1. Ag1 Ca1 Cl6 (R$\bar{3}$m): DFT-LDA formation energy per atom -1.24 eV atom⁻¹
2. Ba2SrS3 (P-3m1): HSE theoretical E$_{g}$ (direct) 3.445 eV, hole effective mass (harmonic mean over directions) 0.571 m_e
3. O10 P2 U1 Zn2 (C2/m): r²SCAN hole effective mass (harmonic mean over directions) 2.280 m_e, shear modulus (VRH average) 38.58 GPa, Young's modulus E in the Hill approximation 101.3 GPa, isotropic Poisson ratio (VRH) 0.313, polycrystalline P-wave velocity 5.265 km s⁻¹
4. Ca1 H2 S2 (P$\bar{3}$m1): rVV10 shear modulus (VRH average) 10.38 GPa, Young's modulus E in the Hill approximation 26.80 GPa, second-order elastic constant C$_{11}$ 43.57 GPa, second-order elastic constant C$_{12}$ 23.71 GPa, second-order elastic constant C$_{13}$ 10.67 GPa
5. Na1 O3 Ru1 (R$\bar{3}$m): r2SCAN-L N(E) within ~0.2 eV of E$_{F}$ 0.523 states/eV per atom
6. Zr2AgNi3In2 (P-4m2), +1.5% uniaxial strain along [001]: HSE theoretical energy band gap 0.00 eV
7. Ti6O (P-31m), +1% uniaxial strain along [0001]: MGGAC N(E) within ~0.2 eV of E$_{F}$ 0.635 states/eV per atom
8. β-Bi$_{2}$O$_{3}$: HSEsol theoretical E$_{g}$ (direct) 2.738 eV; vs measured: band gap = 2.58 eV (β, tetragonal)